Ge [#227], ordered alloy with S substituting for 1 of 16 Ge atoms, neutral Ge15S cell of symmetry F-43m, in shear on (111) along [11-2], other stresses relaxed / r²SCAN / shear force per unit deformed area at 21% shear strain 3.72 GPa / shear force per unit deformed area at 24.5% shear strain 4.08 GPa / shear force per unit deformed area at 26.2% shear strain 4.19 GPa / shear force per unit deformed area at 28% shear strain 4.23 GPa / shear force per unit deformed area at 29.8% shear strain 4.14 GPa / shear force per unit deformed area at 31.5% shear strain 4.02 GPa